breakdown of CHCCH(CH)O already adsorbed on iridium (100) into CHCHO* and CHC* by rev-vdW-DF2 => length of the breaking C-C bond at the TS 2.01 angstrom, imaginary frequency of the transition state (magnitude, rigid slab) 435 cm⁻¹, net adsorbate charge at the transition state from Bader analysis -0.87 e, zero-point vibrational energy correction to the forward reaction barrier -0.08 eV